Simulation summary

HSE12s predicts that Ti2S3 in R-3 has a density of states within about 0.4 eV of the Fermi level of 0.371 states/eV per atom.
DFT (PBEsol) predicts that neutral V_Pt (12-fold site) in Mg-Pt-Ga compound MgPt5Ga in P4/mmm (28-atom cell) has a density of states within about 0.4 eV of the Fermi level of 0.694 states/eV per atom.
HSE12s predicts that neutral Sc_Mo (next to 6 Mo and 2 Sc) in Sc-Mo compound ScMo5 in Cmmm (36-atom cell) has a density of states within about 0.4 eV of the Fermi level of 0.579 states/eV per atom.
vdW-DF2 predicts that Sc3GeTe2 in Fddd has a density of states within about 0.4 eV of the Fermi level of 0.488 states/eV per atom.